## orthorhombic Nb₂TaLiN₄ (100) (space group Pnnm, orthorhombic)
r²SCAN results
work function: 3.48 eV

## rhombohedral Tb₂SI₂ (0001) (space group R3̄m, rhombohedral)
r2SCAN+rVV10 results
work function: 3.67 eV